Simulation summary

| crystal | symmetry | system | functional | remark | result |
|---|---|---|---|---|---|
| wurtzite AlN | #186 | carbon–silicon complex (C_N–Si_Al), charge 0, atom: Si with 1 C at 1.78 Å and 3 N at 1.81 Å, part of the defect | HSE06 ΔSCF on r2SCAN geometries | such values missed their lab check; the frozen core may make Si's shifts 10 to 20% too large | Si 2p core-level shift with respect to Si_Al in the +1 charge state -1.37 eV |
| O-covered Ru(0001) (4.0 O atoms per nm² on the terrace) | - | etch step *RuO + *O → RuO2(g) (the Ru is an adatom, and takes O from the terrace), surface area of 1.01 nm² per cell | RPBE//r2SCAN+rVV10 | not checked against measurements; a structure isn't fully relaxed; its electronic state is in doubt; the open-shell product is less sure | energy of reaction with the products at infinite separation 3.15 eV; desorption energy of the gaseous reaction product 2.97 eV; energy to desorb the gaseous product from its lowest-energy adsorbed form found 3.29 eV |
| wurtzite GaN doped with 16.7% Lu on the cation sites | - | (0001) film, biaxial strain ε = +3%, one Ga40Lu8N48 quasirandom cell, lowest-lying unconstrained +P to −P path found, 48 f.u. | HSE06 on r2SCAN+rVV10 geometries | not checked against measurements | switching barrier Eb 76.0 meV per formula unit |
| Ga-P bond oxidation in an aqueous medium with HO2⁻ as the oxidant (GaP represented by a Ga(OH)2(H2O)-PH2 cluster) | - | explicit solvation by 3 extra waters, 1 molar etchant, oxidation in more than one elementary step | ωB97M-V/SMD//B3LYP-D4 | this method missed its lab check; B3LYP-D4 and ωB97M-V disagree, so the saddle may be misplaced; probably too high, as this functional overestimates saddles with a long O-O bond; the metal has fewer neighbors than in many solids, so may react far more easily than its film; the metal may hold too few waters; ωB97M-V's barriers on metals are below measured ones | Gibbs free energy barrier at 25 °C (largest rise from the reactants or any preceding minimum) 106.8 kJ mol⁻¹; decadic logarithm of the Eyring–Polanyi rate per bond in s⁻¹ at 25 °C with etchant at 1 mol dm⁻³ -5.9 |